- ScAl3N4 (Cm), -1% biaxial strain in the (100) plane: GLLB-SC harmonic mean of the directional hole effective masses 3.079 m₀
- In5GaSe6, sheet, +1.5% biaxial strain in its plane: SevenNet-0 (machine-learned potential) strain-induced change in total energy 2.920 meV per atom, mean normal membrane stress (tension positive) 0.862 N/m
- ordered Ga0.25Al0.75P0.75As0.25 (Cm), -1% biaxial strain in the (001) plane: GFN1-xTB (tight binding) volume 21.4 Å³/atom
- ordered Sr0.5Ca0.5NbO3 (P4/mmm): MACE-MPA-0 (machine-learned potential) lowest Γ-point phonon frequency excluding acoustic modes (imaginary reported as negative) -124.9 cm⁻¹
- spinel V3O4: DFT-PBEsol a 8.301 angstrom, theoretical density 5.035 g/cc, average nearest-neighbor distance 1.915 angstrom, longest V bond length in the first coordination shell 2.037 angstrom
- Al2SrSi2 (P-3m1): DFT-PBEsol (remark: doubtful) in-plane Drude plasma frequency 2.370 eV
- L12 FePt3: DFT (LDA) (remark: not the ground state) magnetization M 1.05 μ_B/atom; vs lab value: FePt3 (disordered, Fm-3m): saturation moment per atom 1 μB (disordered by plastic deformation, 24.9 at.% Fe)
- ordered Sn0.2Si0.8C (R3m): PET-OMat-S (machine-learned potential) elastic stiffness constant C44 134.7 GPa
- Mg3Se2Te (P3m1), -1.5% biaxial strain in the (0001) plane: PET-OMat-S (machine-learned potential) volume 28.8 Å³/atom
- Sc2SeTe2, two-dimensional crystal, +2.4% uniaxial strain in its plane, at right angles to a shortest lattice vector: DFT-HSE06 calculated bandgap 1.32 eV
- LiCuBr2 (P-4m2): B3PW91 calculated bandgap 3.00 eV
- MoTiN2 (P-3m1), +1.5% biaxial strain in the (0001) plane: DFT-r2SCAN calculated bandgap 0.00 eV